{"formula": "amorphous oxide of Ga and Zn in the atomic ratio 1:5", "case": "Zn atom (neighbours O at 1.89 and 1.97 Å; H at 1.58 Å; nearest metal Zn at 3.16 Å; 1.58 Å from the defect) at an O vacancy holding one H (charge 0; as H on metal; the missing O was bonded to 1 Ga and 3 Zn; nearest metals Ga at 1.7 Å, Zn at 2.1 Å, Zn at 2.1 Å, Zn at 2.5 Å and Ga at 3.2 Å)", "xc": "r²SCAN", "remark": "not checked against measurements; a learned potential made the glass; the isotropic part lacks core polarization; this form is never the stable one in HSE06", "A_iso(⁶⁷Zn) [MHz]": -11.2, "principal value of A(⁶⁷Zn) with the smallest magnitude [MHz]": -4.8, "intermediate-magnitude principal value of the ⁶⁷Zn hyperfine tensor [MHz]": -13.7, "largest-magnitude principal value of the ⁶⁷Zn hyperfine tensor [MHz]": -15.1}
{"formula": "amorphous InGaZnO4 of low density (5.24 g/cm³)", "case": "Zn atom (neighbours O at 1.88, 1.96 and 2.00 Å; nearest metal In at 3.02 Å; 2.09 Å from the defect) at an O vacancy (charge +1; the missing O was bonded to 1 In and 2 Zn; nearest metals Zn at 2.1 Å, Zn at 2.2 Å, In at 2.2 Å, Zn at 3.5 Å and In at 5.0 Å)", "xc": "r²SCAN", "remark": "not checked against measurements; a learned potential made the glass; the isotropic part lacks core polarization; this form is never the stable one in HSE06", "A_iso(⁶⁷Zn) [MHz]": 28.4, "principal value of A(⁶⁷Zn) with the smallest magnitude [MHz]": 23.9, "intermediate-magnitude principal value of the ⁶⁷Zn hyperfine tensor [MHz]": 28.2, "largest-magnitude principal value of the ⁶⁷Zn hyperfine tensor [MHz]": 33.0}
{"formula": "amorphous oxide of Ga and Zn in the atomic ratio 1:1", "case": "Zn atom (neighbours O at 1.92, 1.98 and 1.99 Å; nearest metal Ga at 2.73 Å; 1.93 Å from the defect) at an O vacancy (charge +1; the missing O was bonded to 1 Ga and 3 Zn; nearest metals Zn at 1.9 Å, Zn at 1.9 Å, Ga at 2.0 Å, Zn at 2.1 Å and Zn at 3.7 Å)", "xc": "r²SCAN", "remark": "not checked against measurements; a learned potential made the glass; the isotropic part lacks core polarization; this form is never the stable one in HSE06", "A_iso(⁶⁷Zn) [MHz]": 140, "principal value of A(⁶⁷Zn) with the smallest magnitude [MHz]": 133, "intermediate-magnitude principal value of the ⁶⁷Zn hyperfine tensor [MHz]": 136, "largest-magnitude principal value of the ⁶⁷Zn hyperfine tensor [MHz]": 152}